{"formula": "free-standing (111) slab of polar orthorhombic (Pca21) Hf0.5Zr0.5O2 with 6 cation layers", "case": "polar axis c, Hf and Zr in alternate planes, with 1 × (OH⁻ added on the positive face and H⁺ added on the negative face), doped with 2 Y for Hf and 1 O vacancy per 45 Å² cell, dopants in the outermost cation layer at the polarization's positive face", "xc": "r2SCAN+rVV10", "remark": "this method missed its lab check; includes a lasting rearrangement of the host; the doped film is only metastable with the dopants in the middle", "segregation energy ΔE_seg (zero for Y at the film centre, negative = more stable) [eV per Y]": -1.230}